Simulation summary

formula; space group; system; method; remark; result
rutile TiO2; -; Hg incorporated on the Ti sublattice, spin-polarized, total moment 0 μB at charge state +2 and 1 μB at charge state +1; DD-r2SCAN + one-dimensional multiphonon theory with HSE06 coupling; "one charge is never the lowest (negative U); depends on the cell's size; the host also self-traps holes; from an extrapolated curve; other routes probably dominate; such values missed their lab check badly, and real capture can be far faster"; direct multiphonon capture cross-section at 300 K (hole capture at charge +1) 6.5e-17 cm²
beta-Ga2O3; No. 12; vanadium incorporated on the Ga sublattice, Ga site, CN = 4 (O), d_avg = 1.84 Å, M = 0 μB (q = +2), 1 μB (q = +1), metastable at q = +1; DD-r2SCAN + one-dimensional multiphonon theory with HSE06 coupling; "other routes probably dominate; such values missed their lab check badly, and real capture can be far faster"; direct multiphonon capture cross-section at 300 K (electron capture at charge +2) 7.9e-20 cm²
monoclinic ZrO2; -; C interstitial defect, net spin moment: 0 μB for charge 0, 1 μB for charge -1, metastable defect configuration for charge 0; HISS + one-dimensional multiphonon theory with HSE06 coupling; "one charge is never the lowest (negative U); a lower electronic state was found; the host also self-traps holes; from an extrapolated curve; other routes probably dominate; depends on where the coupling is taken; such values missed their lab check badly, and real capture can be far faster"; direct multiphonon capture cross-section at 300 K (hole capture at charge -1) 2.1e-24 cm²
sapphire (Al2O3); -; In incorporated on the Al sublattice, spin-polarized, total moment 0 μB at charge state 0 and 1 μB at charge state -1; HSE06 + one-dimensional multiphonon theory; "one charge is never the lowest (negative U); from an extrapolated curve; such values missed their lab check badly, and real capture can be far faster"; "direct multiphonon capture cross-section at 300 K (electron capture at charge 0) 5.7e-15 cm²; direct multiphonon capture cross-section at 150 K (electron capture at charge 0) 2.7e-15 cm²; direct multiphonon capture cross-section at 450 K (electron capture at charge 0) 9.7e-15 cm²; direct multiphonon capture coefficient at 300 K (electron capture at charge 0) 1.1e-07 cm³/s; activation energy of the capture cross-section near 300 K (electron capture at charge 0) 0.04 eV"
monoclinic HfO2; P21/c; Sn on Hf's site next to Ta on Hf's site, net spin 0 μB at charge +1 and 1 μB at charge 0, in a metastable form at charge 0; DD-r2SCAN + one-dimensional multiphonon theory with HSE06 coupling; "one charge is never the lowest (negative U); from an extrapolated curve; near or past the s-wave limit, so it only shows fast capture; such values missed their lab check badly, and real capture can be far faster"; direct multiphonon capture cross-section at 300 K (electron capture at charge +1) 1.1e-14 cm²
wurtzite GaN; No. 186; Sc incorporated on the Ga sublattice next to a F interstitial defect, spin-polarized, total moment 1 μB at charge state 0 and 0 μB at charge state -1; DD-r2SCAN + one-dimensional multiphonon theory with HSE06 coupling; "one charge is never the lowest (negative U); other routes probably dominate; such values missed their lab check badly, and real capture can be far faster"; direct multiphonon capture cross-section at 300 K (electron capture at charge 0) 7.2e-21 cm²
alpha-quartz SiO2; -; P incorporated on the Si sublattice next to Sn incorporated on the Si sublattice, net spin moment: 1 μB for charge 0, 0 μB for charge -1, metastable defect configuration for charge -1; HSE06 + one-dimensional multiphonon theory; such values missed their lab check badly, and real capture can be far faster; "direct multiphonon capture cross-section at 300 K (electron capture at charge 0) 8.2e-16 cm²; direct multiphonon capture cross-section at 150 K (electron capture at charge 0) 5e-16 cm²; direct multiphonon capture cross-section at 450 K (electron capture at charge 0) 1.4e-15 cm²; direct multiphonon capture coefficient at 300 K (electron capture at charge 0) 1.4e-08 cm³/s; activation energy of the capture cross-section near 300 K (electron capture at charge 0) 0.03 eV"
Si-I; -; substitutional C next to a N interstitial defect, spin-polarized, total moment 1 μB at charge state 0 and 0 μB at charge state -1; DD-r2SCAN + one-dimensional multiphonon theory with HSE06 coupling; such values missed their lab check badly, and real capture can be far faster; direct multiphonon capture cross-section at 300 K (electron capture at charge 0) 3.6e-14 cm²